Computed values

CaMg2BiAs (calcium magnesium bismuth arsenide) [P3m1], at 300 K by r2SCAN+rVV10 => phonon thermal conductivity (κph) 3.6 W/(m·K), κL (isotopically pure) 3.6 W/(m·K), phonon thermal conductivity for a grain size of 100 nm 2.2 W/(m·K), phonon thermal diffusivity 2.4 mm²/s, volumetric specific heat at constant volume 1.48 MJ/(m³ K), heat-capacity-weighted anharmonic linewidth (% of frequency) 1.6
CuMg2Co3O8 [R3m] by r2SCAN+U => vibrational free energy at 50 K 79 meV atom⁻¹, vibrational free energy at 100 K 78 meV atom⁻¹, vibrational free energy at 200 K 73 meV atom⁻¹, vibrational free energy at 298 K 62 meV atom⁻¹, vibrational free energy at 600 K -6 meV atom⁻¹, vibrational free energy at 1000 K -150 meV atom⁻¹
In2WO4 (indium tungsten oxide) [P-3m1] by r2SCAN+U (remark: has imaginary modes; without LO-TO splitting) => highest Γ-point phonon frequency 937 cm-1
GaS2 [P-1], at 300 K by r2SCAN+rVV10 => frequency at 50% cumulative lattice thermal conductivity for 100 nm grains 64 cm-1, frequency at 90% cumulative lattice thermal conductivity for 100 nm grains 147 cm-1